| crystal | case | functional | remark | result |
|---|---|---|---|---|
| a-Al2O3/a-InGaZnO4 interface with a nearby oxygen vacancy | d = 0.4 Å from interface 2 into a-Al2O3, first shell 2 Al / 2 In | r²SCAN | one site in one model; one charge is only metastable; the same calculation in HSE06 missed its lab check | Et − Ev (+1/0), a-InGaZnO4 1.67 eV |
| a-SiO2/a-InGaZnO4 interface with a nearby oxygen vacancy | 1.2 Å deep in the a-InGaZnO4 layer measured from interface 2, bonded to 3 In | TASK | one site in one model; a metastable level in HSE06; the same calculation in HSE06 missed its lab check | Et − Ev (+1/0), a-InGaZnO4 1.01 eV |
| a-HfO2/a-InGaZnO4 interface with a nearby oxygen vacancy | 1.8 Å deep in the a-HfO2 layer measured from interface 2, bonded to 3 Hf | TASK | one site in one model; one charge is only metastable; the defect moves or rebonds away from this site; the carrier is trapped on other atoms nearby; not converged with the cell's size; a lower structure may be missing; the same calculation in HSE06 missed its lab check | Et − Ev (+2/0), a-InGaZnO4 3.59 eV |